DFT results

- bcc W(001) / 4 atomic planes of rock-salt TiN(001) / bcc W(001) junction, listed bottom to top, strain ≤ 2.9%, close-packed rows parallel: r2SCAN + Landauer transport (remark: this method missed its lab check on sharp joins of pure metals; an idealized interface; it has moments that may be an artifact) RA 6.94 fΩ m², average probability of electron reflection 86.7 %, area-normalised Landauer conductance, G/A 0.1249 ×10¹⁵ S/m²
- fcc Cu(111) / fcc Al(111) interface, stacking from bottom to top, 9:7 coincidence cell, strain ≤ 0.7%, close-packed rows rotated by 19° from one crystal to the next: r2SCAN + Landauer transport (remark: this method missed its lab check; an idealized interface) RA 0.381 fΩ m², average electron reflection coefficient, incident from the bottom Cu 24.7 %, average reflection probability R for electrons incident from the upper Al side 39.0 %, area-normalised Landauer conductance, G/A 0.8365 ×10¹⁵ S/m²